{"formula": "RbHf4N5", "sg": "R-3m", "xc": "r2SCAN meta-GGA", "modulus of rigidity (G) [GPa]": 103, "Young's modulus [GPa]": 260}
{"formula": "orthorhombic CaHfO3", "sg": "Pnma", "xc": "r2SCAN meta-GGA", "ρ_calc [g cm⁻³]": 6.99, "formation energy ΔEcp relative to the most competing phases [meV atom⁻¹]": -38, "cohesive energy [eV per atom]": 7.07}
{"formula": "HgCdZn2Te4", "sg": "I-4", "xc": "r2SCAN+rVV10", "calculated band gap [eV]": 0.95}
{"formula": "Bi2Ni9Se2S6", "sg": "Pmmm", "xc": "r2SCAN meta-GGA", "modulus of rigidity (G) [GPa]": 48, "Young's modulus [GPa]": 127}
{"formula": "Hf2NbC3", "sg": "P-3m1", "xc": "r2SCAN meta-GGA", "atomic volume [Å3/atom]": 12.0}
{"formula": "WB4", "sg": "R-3m", "xc": "r2SCAN+rVV10", "ρ_calc [g cm⁻³]": 9.15, "formation energy ΔEcp relative to the most competing phases [meV atom⁻¹]": 54, "cohesive energy [eV per atom]": 6.91, "electronic density of states at the Fermi level N(EF) [per eV per atom]": 0.12, "measured": "WB4 (P63/mmc): density = 10.158 g/cm³"}
{"formula": "Cu6Al19Se32", "sg": "P-4", "xc": "r2SCAN meta-GGA", "enthalpy of formation [eV per atom]": -0.89}
{"formula": "TaNb2AuC2S", "sg": "P-6m2", "xc": "r2SCAN meta-GGA", "ρ_calc [g cm⁻³]": 10.41, "formation energy ΔEcp relative to the most competing phases [meV atom⁻¹]": 54, "cohesive energy [eV per atom]": 6.76, "electronic density of states at the Fermi level N(EF) [per eV per atom]": 0.32}